1. InGaZnO4 in a low-density amorphous state at 5.53 g/cm³, Ga atom (bonded to 4 O at 1.83 to 1.90 Å) (the 4th highest in coupling of 4 such), non-defective cell, melt-quench realization 2: HSE06 on r²SCAN geometries (remark: such values missed their lab check; a learned potential made the glass) ⁷¹Ga quadrupolar coupling constant C_Q -18.5 MHz